Simulation summary

According to r2SCAN, Ir₄LaBaGe₄ [P4/mmm] has a specific surface energy of the easiest face in its most favourable termination of 0.48 J/m2 and a work function of the most stable termination of the lowest-energy surface of 2.24 eV.
At the r2SCAN level, Sr2Nb5O9 [P4/mmm] shows a specific surface energy of the easiest face in its most favourable termination of 0.92 J/m2 and a work function of the most stable termination of the lowest-energy surface of 2.99 eV.
At the r2SCAN level, Zr₈C₄N₃ [C2/m] shows a specific surface energy of the easiest face in its most favourable termination of 1.65 J/m2.
According to r²SCAN+rVV10, Zr₅Sb₃ [P6₃/mcm] has a specific surface energy of the easiest face in its most favourable termination of 1.03 J/m2 and a work function of the most stable termination of the lowest-energy surface of 3.96 eV.
According to r²SCAN+rVV10, Fe₂Y₅Te₂ [Cmcm] has a specific surface energy of the easiest face in its most favourable termination of 0.72 J/m2 and a work function of the most stable termination of the lowest-energy surface of 3.78 eV.
According to r2SCAN, pyrochlore Sn₂Gd₂O₇ has a specific surface energy of the easiest face in its most favourable termination of 1.37 J/m2.
At the r2SCAN level, BiAg₂Pd₅ [I4/mmm] shows a specific surface energy of the easiest face in its most favourable termination of 0.93 J/m2 and a work function of the most stable termination of the lowest-energy surface of 4.54 eV.
At the r²SCAN+rVV10 level, Bi₃Sc₁₀Te₃ [P-62m] shows a specific surface energy of the easiest face in its most favourable termination of 0.90 J/m2.